MoLa3O7 (Cmcm) was studied in HSE06 hybrid DFT, where its theoretical electronic band gap equals 1.4 eV.
La3CoInS7 (P63) was studied in HSE06 hybrid DFT, where its theoretical electronic band gap equals 2.2 eV.